Calculated properties

Compound & Theory & Remark & Atomic adsorption energy with respect to the isolated atom (negative means binding) [eV] \\
\hline
Sn adatom on Cu(110) & RPBE & the same calculation in r2SCAN+rVV10 missed its lab check on metal adatoms & -3.494 \\